Calculated properties

β-gallium(III) oxide (C2/m, no. 12), W_Ga center; the study of a defect in HSE06 (on r²SCAN's structures); EC − ED (HSE06) 0.32 eV; deepest defect transition level measured from the nearer of the VBM and CBM (HSE06) 1.68 eV